Relaxed structures from a DFT study of the aqueous cleavage of the Si-O bond of Si(OH)2-O in the ring Si(OH)2O(SiH2O)2 (a cluster model of strained SiO2) by OH⁻ with N(CH3)4⁺; 3 further explicit waters, its parts already together

They can include metastable forms and fragments. Learned potentials proposed many of the starting structures.

The reactants' complex (4 C, 25 H, 1 N, 9 O and 3 Si atoms, singlet), relaxed in B3LYP-D4 in a continuum of water:
42
pbc="F F F"
O -0.901 1.048 3.3
Si -0.714 0.365 1.815
O 0.763 0.393 1.261
O -1.357 -1.161 1.971
Si -2.719 -1.908 1.446
O -3.539 -0.832 0.496
Si -3.222 0.744 0.106
O -1.771 1.122 0.764
O 1.252 2.257 -0.512
C 1.963 -1.045 -2.218
N 0.697 -1.821 -2.013
C 0.544 -2.829 -3.111
C 0.753 -2.526 -0.69
C -0.471 -0.882 -2.03
O 0.764 3.204 3.504
O 2.692 1.348 2.767
O 0.17 4.256 1.004
H 1.054 1.502 0.128
H 0.733 2.056 -1.304
H -2.369 -3.094 0.64
H -3.568 -2.282 2.596
H -3.157 0.873 -1.364
H -4.285 1.603 0.667
H 0.564 3.58 0.394
H 1.902 -0.53 -3.184
H 2.805 -1.746 -2.211
H 2.061 -0.318 -1.404
H 1.402 -3.511 -3.079
H 0.512 -2.298 -4.069
H -0.389 -3.381 -2.948
H 1.621 -3.195 -0.691
H -0.172 -3.099 -0.564
H 0.845 -1.771 0.099
H -1.385 -1.461 -1.853
H -0.327 -0.139 -1.24
H -0.511 -0.394 -3.01
H 1.561 2.657 3.308
H 0.565 3.65 2.646
H 1.982 0.947 2.172
H 3.376 1.675 2.163
H 0.624 5.084 0.792
H -0.347 1.857 3.456

The products' complex (4 C, 25 H, 1 N, 9 O and 3 Si atoms, singlet), relaxed in B3LYP-D4 in a continuum of water:
42
pbc="F F F"
O -0.559 2.958 1.529
Si 0.731 1.969 1.372
O 0.893 1.475 -0.17
O 0.526 0.66 2.333
Si 1.102 -0.795 2.821
O 1.616 -1.677 1.549
Si 2.65 -1.686 0.242
O 2.762 -0.241 -0.446
O 2.015 2.847 1.862
C -3.468 -1.912 -0.89
N -2.465 -0.922 -0.382
C -1.114 -1.241 -0.95
C -2.871 0.46 -0.798
C -2.407 -0.992 1.114
O 2.087 -0.091 -3.101
O -0.036 1.811 -2.703
O 4.195 1.623 0.813
H -1.444 2.579 1.422
H 1.617 0.763 -0.329
H 2.224 -0.567 3.761
H -0.005 -1.521 3.472
H 3.966 -2.16 0.754
H 2.091 -2.716 -0.673
H 2.887 2.51 1.519
H -3.154 -2.915 -0.578
H -4.447 -1.667 -0.462
H -3.501 -1.844 -1.984
H -1.178 -1.199 -2.043
H -0.828 -2.246 -0.62
H -0.401 -0.496 -0.584
H -3.862 0.672 -0.38
H -2.899 0.5 -1.893
H -2.133 1.171 -0.412
H -1.68 -0.254 1.468
H -2.096 -2.002 1.404
H -3.404 -0.768 1.512
H 1.353 0.556 -3.073
H 2.369 -0.17 -2.155
H 0.221 1.798 -1.75
H 0.218 2.69 -3.02
H 3.738 0.901 0.288
H 4.69 2.141 0.162

An intermediate (4 C, 25 H, 1 N, 9 O and 3 Si atoms, singlet), relaxed in B3LYP-D4 in a continuum of water:
42
pbc="F F F"
O -0.005 -0.6 1.997
Si -1.47 0.248 2.054
O -2.402 0.238 3.461
O -2.305 -1.246 1.481
Si -3.426 -1.678 0.407
O -3.66 -0.415 -0.648
Si -3.001 1.096 -0.544
O -1.991 1.144 0.727
O 0.54 3.248 0.792
C 0.976 0.439 -1.298
N 1.137 -0.975 -1.772
C 2.153 -1.672 -0.917
C -0.176 -1.691 -1.668
C 1.597 -0.977 -3.198
O 3.11 2.359 0.772
O -0.613 1.683 2.606
O 2.622 0.123 2.424
H -0.121 -1.515 1.704
H -3.003 -0.52 3.488
H -4.729 -1.976 1.052
H -2.991 -2.854 -0.384
H -4.092 2.079 -0.363
H -2.26 1.38 -1.791
H 0.097 3.064 -0.05
H 0.637 0.418 -0.259
H 0.233 0.935 -1.933
H 1.945 0.943 -1.375
H 2.259 -2.703 -1.273
H 3.106 -1.136 -1.005
H 1.803 -1.656 0.12
H -0.912 -1.162 -2.285
H -0.044 -2.718 -2.026
H -0.485 -1.691 -0.618
H 1.715 -2.017 -3.525
H 2.555 -0.446 -3.255
H 0.841 -0.468 -3.808
H 2.189 2.729 0.748
H 3.635 3.027 1.237
H 0.09 2.648 1.456
H -0.033 1.523 3.362
H 1.677 -0.103 2.26
H 2.803 0.896 1.846
